Computed values

DSH run on AsB2P (space group Cm, #8), +1.2% biaxial epitaxial strain on (10-10), i.e. {211} referred to the cubic parent cell finished: computed largest energy gap near the Fermi level = 1.583 eV, computed ε(lowest unoccupied) − ε(highest occupied) = 1.583 eV